Simulation summary

Mn2Pd3 [I4/mmm], 120° spiral magnetic order / DFT (PBEsol) / average nearest-neighbor distance ⟨dNN⟩: 2.604 Å
ZrSiTe4 [Cmc21], 1.5 GPa / HSE06 hybrid DFT / calculated minimum vertical band gap: 0.754 eV
NbRu5CoAl5 [I-4m2] / r2SCAN meta-GGA / lattice parameter a: 4.238 Å / c lattice constant: 17.93 Å / mass per unit volume: 8.168 g/cm3 / average nearest-neighbor distance ⟨dNN⟩: 2.575 Å
Sr2Ti2SnO8 [C2/m] / SevenNet-0 (machine-learned potential) (remark: without LO-TO splitting) / highest-frequency Γ mode without LO–TO splitting: 639 cm-1
Co3CuInSn [P3m1] / N12 / mean density of states in a window of roughly ±0.2 eV centred on EF: 0.593 states/eV per atom
YScO4 [Cm] / r2SCAN meta-GGA (remark: doubtful) / harmonic mean of the directional hole effective masses: 1.931 m_e
PbBeZn2Se4 [P3m1] / DFT-LDA / harmonic mean of the directional hole effective masses: 0.402 m_e
Mn2FePtPd2 [P4mm], uniaxial [110] strain of +3% / MACE-MPA-0 (machine-learned potential) (remark: not the ground state) / total energy per atom referenced to zero strain: 4.676 meV/atom / uniaxial normal stress (compression negative): 3.245 GPa
BaCaTaNbO6 [F-43m], uniaxially strained by +3% along [001], zero transverse strain / r2SCAN meta-GGA / mean density of states in a window of roughly ±0.2 eV centred on EF: 0.275 states/eV per atom / total energy per atom referenced to zero strain: 12.30 meV/atom / uniaxial normal stress (compression negative): 9.348 GPa
VMo3Se5Te3 [P3m1] / optB88-vdW / magnetization M: 0.08 μB per atom
BaYAg4 [F-43m], on the lattice of BaYPt4 / MS2 / mean density of states in a window of roughly ±0.2 eV centred on EF: 0.728 states/eV per atom
CuS2C2O6F6 [P-1], uniaxial [010] strain of -1.5% / r²SCAN+D3(BJ) / magnetization M: 0.06 μB per atom